DFT results

HSE03 predicts that WRuNi₂ [I-4m2] has a mean density of states in a window of roughly ±0.2 eV centred on EF of 0.529 states/eV per atom and a Fermi velocity averaged over the Fermi surface of 4.449 10⁵ m/s.
HSE12s gives a (010) thin film of RhCu₅ (slab thickness of about 7 Å) a mean density of states in a window of roughly ±0.2 eV centred on EF of 0.255 states/eV per atom.
LDA gives the (10-10) surface of Y2ZrZn3 [P-3m1] (16.8 Å film) a mean density of states in a window of roughly ±0.2 eV centred on EF of 1.077 states/eV per atom.
GGA-PBEsol gives the ScHf₂NiCu₂Al₃ (010) surface [Amm2] (16.7 Å thick) a mean density of states in a window of roughly ±0.2 eV centred on EF of 0.736 states/eV per atom.
r²SCAN gives CuSn₄ [P4/nbm] a mean density of states in a window of roughly ±0.2 eV centred on EF of 0.422 states/eV per atom.
TM predicts that NbGa [I41/amd] has a mean density of states in a window of roughly ±0.2 eV centred on EF of 0.291 states/eV per atom.
LDA gives the Y₂NiZn (110) surface [Fm-3m] (9.7 Å thick) a mean density of states in a window of roughly ±0.2 eV centred on EF of 0.799 states/eV per atom.
r²SCAN predicts that the LaNi₂Si₂ (100) surface [P4/nmm] (6.1 Å thick) has a mean density of states in a window of roughly ±0.2 eV centred on EF of 0.615 states/eV per atom.
r²SCAN predicts that a (110) film of RuB2 (about 7 Å thick, with Al for the outermost B) has a mean density of states in a window of roughly ±0.2 eV centred on EF of 0.191 states/eV per atom.
optPBE-vdW predicts that a (010) film of Ti4Fe2As3 (about 11 Å thick ({10-10} on the underlying hexagonal axes), with Zr for the outermost Ti) has a mean density of states in a window of roughly ±0.2 eV centred on EF of 0.887 states/eV per atom, a degree of spin polarisation around EF of -21.50 % and a maximum atom-resolved spin moment of 2.077 μB.
AM05 predicts that the MgLa₂Co₂ (010) surface [Immm] (5.7 Å thick) has a mean density of states in a window of roughly ±0.2 eV centred on EF of 0.806 states/eV per atom.
r²SCAN-L predicts that a 2D slab of ScHf₃Te₈ [C2/m] (2-layer stack) has a mean density of states in a window of roughly ±0.2 eV centred on EF of 0.271 states/eV per atom.
v2-sregTM predicts that the Au₂Ag₃Zn₆ (100) surface [C2/m] (12.5 Å thick) has a mean density of states in a window of roughly ±0.2 eV centred on EF of 0.289 states/eV per atom.
r²SCAN+rVV10 predicts that the (010) surface of NbCoGe [Pnma] (5.6 Å film) has a mean density of states in a window of roughly ±0.2 eV centred on EF of 1.099 states/eV per atom.
r²SCAN+D3(BJ) predicts that VMo2 [Cmcm] has a mean density of states in a window of roughly ±0.2 eV centred on EF of 0.507 states/eV per atom.
HISS gives the IrB (100) surface [P4/nmm] (17.1 Å thick) a mean density of states in a window of roughly ±0.2 eV centred on EF of 0.258 states/eV per atom.